Calculated properties

HfO2 (space group Pca21), F on O's site next to La on Hf's site, charge -1, spin 1/2, on the O site with 3 Hf at a mean 2.10 Å, about C1 symmetry, nucleus: Hf with 7 O at 2.05 to 2.25 Å, 3.14 Å from the atom with the most spin by DFT-HSE06 (remark: hardly checked against measurements for such a metal; this charge is never the stable one; the electron may be partly the host's own; the orbital term is left out, and may be large; the isotropic part lacks core polarization) => A_iso(¹⁷⁷Hf) 0.62 MHz, axial part (A∥ − A_iso)/2 of the ¹⁷⁷Hf hyperfine tensor 8.51 MHz
the reaction Al(EtCp)(CH3)2* → Al(CH3)2* + (EtCp)* on Al/Ni-terminated NiAl(110) by optB88-vdW//rev-vdW-DF2 (remark: the same calculation in rev-vdW-DF2 missed its lab check; an adsorbate's ring lies on the surface, and has nearly left its metal; no saddle was found on the path) => Ea along the proposed path (from the adsorbed reactant) 0.00 eV
Si on As's site with added H near the interface of Al2O3 on As-terminated In0.5Ga0.5As(001), 3.8 Å into the In0.5Ga0.5As from interface 1, the upper As-terminated (001) face of In0.5Ga0.5As against Al2O3 by DFT-r2SCAN (remark: one site in one model; not checked against measurements) => binding energy of H referenced to interstitial H (9.1 Å into In₀.₅Ga₀.₅As), Fermi energy at the VBM of In₀.₅Ga₀.₅As, positive = bound 0.94 eV, binding energy (positive if bound) relative to interstitial H 9.1 Å into the In₀.₅Ga₀.₅As, Fermi level at mid-gap of In₀.₅Ga₀.₅As 0.94 eV, hydrogen binding energy (> 0 if bound) relative to the interstitial 9.1 Å within In₀.₅Ga₀.₅As, EF at the CBM of In₀.₅Ga₀.₅As 0.94 eV
a single Pt adatom on Ta(110) under 1.5% of biaxial tension by transition-state theory on RPBE with r2SCAN+rVV10's prefactor (remark: not checked against measurements) => adatom hop rate per path along the easy diffusion direction at 25 °C 31 s⁻¹, adatom hop rate per path along the easy diffusion direction at 100 °C 4100 s⁻¹, adatom hop rate per path along the easy diffusion direction at 250 °C 1e+06 s⁻¹, adatom hop rate per path along the easy diffusion direction at 400 °C 2.3e+07 s⁻¹